DFT results

With HSE, we obtain for BaMgSnAs2 (Cmc21) a theoretical band gap of 1.20 eV.
With r2SCAN+rVV10, we obtain for rhombohedral PtS₂ (R3̄m) a distance to the next valence band of 0.23 eV.
Calculations on monoclinic C₁₀H₁₁N₃O₃ (Cc) with r2SCAN+rVV10 shifted to the HSE06 gap yield an onset of direct absorption at 1 per μm of 3.25 eV, a theoretical onset above band gap of 0.03 eV, an onset of direct absorption at 10 per μm of 3.36 eV, a direct absorption at 589 nm of 0.00 per μm and an efficiency of an ideal solar cell 0.5 μm thick by direct absorption of 2.5 %.
With r²SCAN, we obtain for Ba2Zn3SnGe4 (P-4m2) a shear modulus of 26.9 GPa, a Young's modulus of 69.6 GPa, a Poisson ratio of 0.29, a density of 6.29 g/cm³, a hydrostatic bulk modulus of 55.6 GPa and a universal anisotropy index of 2.1.
With r2SCAN+U+rVV10, we obtain for trigonal RbTlNiCl₆ (P312) a formation energy of -1.23 eV per atom.
With r²SCAN, we obtain for tetragonal RbKCdF₄ (I4mm) an electron effective mass of 0.54 electron masses.
With r2SCAN+rVV10, we obtain for Tl2PbThS4 (P2/m) a mean Bader basin volume (Tl) of 30.9 Å³, a mean Bader basin volume (Pb) of 24.4 Å³, a mean Bader basin volume (Th) of 21.2 Å³ and a mean Bader basin volume (S) of 29.5 Å³.
Calculations on antiperovskite MgCo3C (Pm-3m) with r²SCAN yield a plasma frequency of 2.31 eV, a rms Fermi velocity of 2.39 ×10⁵ m/s and a resistivity times mean free path of 22.7 ×10⁻¹⁶ Ω m².
With r²SCAN, we obtain for MgHf2TiN4 (Imma) an absorption of a small sphere in water (400 to 700 nm) of 26 μm²/μm³ and an absorption of a small sphere in water (700 to 1350 nm) of 15 μm²/μm³.
Calculations on triclinic C₁₀H₈FNO₄ (P1̄) with r2SCAN+rVV10 yield an electrons per atom (filled shells, N 2p) of 1.9, a band centre from the valence band top (filled shells, N 2p) of -8.25 eV, an electrons per atom (filled shells, F 2p) of 5.1 and a band centre from the valence band top (filled shells, F 2p) of -6.69 eV.
With r²SCAN, we obtain for orthorhombic CaPdZn₂Ge (Imm2) an absorption of a small sphere in water (400 to 700 nm) of 27 μm²/μm³ and an absorption of a small sphere in water (700 to 1350 nm) of 5.9 μm²/μm³.
Calculations on trigonal BaGaIrO₆ (P312) with r²SCAN yield a mean Bader charge (Ba) of 1.71 e, a mean Bader charge (Ga) of 1.99 e, a mean Bader charge (Ir) of 2.42 e and a mean Bader charge (O) of -1.02 e.
Calculations on Cs4Au2HBr (P2/m) with HSE yield a theoretical band gap of 2.87 eV.
Calculations on Ni9Si4B2 (I-42m) with r²SCAN yield a states at the Fermi level of 0.33 per eV per atom.
Calculations on Y2Pd2Si (C2/c) with r²SCAN yield a permittivity at 633 nm (ε1) of -2.4 and a permittivity at 633 nm (ε2) of 18.
With r²SCAN, we obtain for orthorhombic Mg₆Ag₅Au (Cmmm) a mean Bader charge (Mg) of 1.56 e, a mean Bader charge (Ag) of -1.45 e and a mean Bader charge (Au) of -2.15 e.
Calculations on orthorhombic NbMo₁₄Al (Cmmm) with r²SCAN yield a formation energy of -0.03 eV per atom.
With r²SCAN, we obtain for tetragonal DyAgSe₂ (I4₁md) a formation energy of -1.40 eV per atom.
With r²SCAN, we obtain for rhombohedral Ca₂Ag₅Zn₁₂ (R3̄m) a reflectance (450 nm) of 67 %, a reflectance (550 nm) of 73 %, a reflectance (633 nm) of 78 % and a reflectance (650 nm) of 79 %.
Calculations on tetragonal CaLaMg₂Au₄ (P4/mmm) with r²SCAN (remark: elastically unstable) yield an elastic constant (C11) of 73.7 GPa, an elastic constant (C12) of 80.6 GPa, an elastic constant (C13) of 57.0 GPa, an elastic constant (C33) of 97.3 GPa, an elastic constant (C44) of -6.9 GPa and an elastic constant (C66) of 18.2 GPa.
Calculations on cubic TaO (Pm3̄m) with r²SCAN yield a wavelength (dip in reflectance) of 740 nm and a reflectance (dip in reflectance) of 44 %.
With r2SCAN+rVV10, we obtain for monoclinic RbAgNdCl₅ (C2/c) an electron effective mass of 0.85 electron masses.
With r²SCAN, we obtain for hexagonal Ho₈CoIn₃ (P6₃mc) a bulk modulus of 57 GPa.
With r2SCAN+rVV10, we obtain for monoclinic CsCrP₂TeS₆ (C2) a sizes of spin moments (with spin-orbit coupling, Cr) of 2.72 μB.